Simulation summary

| compound | system | functional | remark | Si 2p BE shift vs. the same atom without the defect [eV] |
|---|---|---|---|---|
| SiO2 film on the Si(110) substrate | Si atom (bonded to 3 O at 1.58 to 1.62 Å and 1 Cl at 2.01 Å; bonded to the added Cl; 4.2 Å into the amorphous SiO2 from the interface) at a Si dangling bond (backed by three O) with added Cl (charge 0; 4.6 Å into the amorphous SiO2 from the interface) in a stack | r2SCAN ΔSCF on HSE06 geometries | atoms' shifts narrowly missed their lab check; one small model of the interface; the frozen core made Si's shifts 12% too large in test molecules | 0.55 |